Simulation summary

ωB97M-V//r2SCAN+rVV10 predicts that CO₂ adsorbed on an α-cristobalite SiO₂(101) slab carrying 4.9 Si-CH₃ per nm² (coverage 0.61 per nm², reacted: C2H3O2 (with CH3 from the surface, on Si)) (remark: not checked against measurements; other products may be lower) has a reaction energy for chemisorption from the gas, with reaction at the surface (negative = exothermic) of -0.92 eV.
ωB97M-V//r2SCAN+rVV10 predicts that SiCl2 adsorbed on Si(100)-(2×1), with one Cl on each dimer atom (coverage 0.85 per nm², reacted: SiCl3 (with Cl from the surface, on Si)) (remark: not checked against measurements; other products may be lower) has a reaction energy for chemisorption from the gas, with reaction at the surface (negative = exothermic) of -1.51 eV.